Computed values

Q: What does r²SCAN give for MgCd5S2Te4 in P3m1?
A: The formation energy is -0.70 eV per atom.

Q: What does GGA-PBEsol give for Pb3 Te5 Zn2 in R-3m?
A: The formation energy is -0.25 eV per atom.

Q: What does r²SCAN give for Fe2 Ir1 Rh1 Zr4 in P4/mmm (remark: doubtful: it includes the strain energy of another functional's geometry)?
A: The formation energy is -0.50 eV per atom.

Q: What does HSE give for Co1 Gd1 Ge3 in Pmn21?
A: The formation energy is -0.39 eV per atom.

Q: What does SCAN give for As1 Ga8 N2 P3 Sb2 in C2 (remark: doubtful: it includes the strain energy of another functional's geometry)?
A: The formation energy is -0.26 eV per atom.

Q: What does DFT-LDA give for Al5 Cu1 Ir1 Mo1 in P3m1 (remark: doubtful: it includes the strain energy of another functional's geometry)?
A: The formation energy is -0.34 eV per atom.

Q: What does revTPSS give for LuTaO4 in Cmc21 (remark: doubtful: it includes the strain energy of another functional's geometry)?
A: The formation energy is -3.12 eV per atom.

Task: estimate the r2SCAN+D3(BJ) result for Au2 Cl8 Sn1 in P-1.
Answer: formation energy -0.64 eV per atom

Q: What does PET-OMat-S (machine-learned potential) give for Co1 Fe1 Ni2 in Imm2?
A: The formation energy is -0.02 eV per atom.

Q: What does HSE give for Ir1 Pd5 Si3 in I-4m2?
A: The formation energy is -0.78 eV per atom.

Task: estimate the MACE-MPA-0 (machine-learned potential) result for Cu2 Ni1 Ti1 in P4/nmm.
Answer: formation energy -0.17 eV per atom

Q: What does HSE give for Fe2 La1 Pb1 in P63/mmc (remark: doubtful: it includes the strain energy of another functional's geometry)?
A: The formation energy is 0.23 eV per atom.